Simulation summary

## AlZnNi$_{3}$Y in P2/m, constrained to the CaNi$_{3}$ZnAl lattice
HSE12s+SOC results
average DOS within approximately ±0.2 eV of the Fermi level: 0.470 states/eV per atom

## PbGe$_{2}$Si$_{2}$ in Imm2
DFT-LDA results
average DOS within approximately ±0.2 eV of the Fermi level: 0.087 states/eV per atom

## tetragonal PSiTe₂Zr₂ in P4̄m2, No. 115
DFT-LDA results
average DOS within approximately ±0.2 eV of the Fermi level: 0.256 states/eV per atom

## ReTiB2 in Amm2
HSE06 hybrid DFT results
average DOS within approximately ±0.2 eV of the Fermi level: 0.323 states/eV per atom
average v$_{F}$: 5.944 10⁵ m/s
G$_{VRH}$: 223.4 GPa
Young's modulus (Voigt–Reuss–Hill average): 543.6 GPa
Poisson's ratio from the Hill-averaged bulk and shear moduli: 0.217
longitudinal acoustic velocity (polycrystalline average): 7.560 km/s